Calculated properties

| compound | symmetry | theory | remark | result |
|---|---|---|---|---|
| Mn5Cr3 | Cmmm, orthorhombic | r2SCAN | - | electrons per atom (filled shells, Cr 3d) 5.1; band centre from the Fermi level (filled shells, Cr 3d) -2.67 eV; electrons per atom (filled shells, Mn 3d) 5.6; band centre from the Fermi level (filled shells, Mn 3d) -3.51 eV |
| lutetium tritelluride | Cmcm, orthorhombic | r2SCAN+rVV10 | - | elastic constant (C11) 105 GPa; elastic constant (C12) 12.0 GPa; elastic constant (C13) 76.3 GPa; elastic constant (C22) 62.7 GPa; elastic constant (C23) 10.6 GPa; elastic constant (C33) 109 GPa |
| Ba2AlTaS6 | R-3m | r2SCAN | - | electron mass (in the ab plane) 0.58 m_e; electron mass (along c) 0.36 m_e |
| Ag4ScY | P4/mmm, tetragonal | r2SCAN | metallic, and in good metals electrons carry most of the heat | bulk over shear modulus 2.45; longitudinal sound speed 4.20 km/s; transverse sound speed 2.16 km/s; mean sound speed 2.42 km/s; Debye temperature 266 K; minimum lattice thermal conductivity 0.65 W/(m K) |